Calculated properties

Within HSE06 on r²SCAN geometries, an O atom (bonded to 1 In and 3 Zn; 2.66 Å from the defect) at an O vacancy holding two H (charge 0; as two H on metals; the missing O was bonded to 2 In and 1 Ga; nearest metals Ga at 1.8 Å, In at 2.3 Å, Zn at 2.8 Å, In at 2.9 Å and Zn at 3.5 Å) in amorphous InGaZnO4 (cooled at 270 K/ps) (remark: such values missed their lab check; a learned potential made the glass; includes a lasting rearrangement of the glass) is found to have a quadrupole coupling C_Q of ¹⁷O of 2.24 MHz.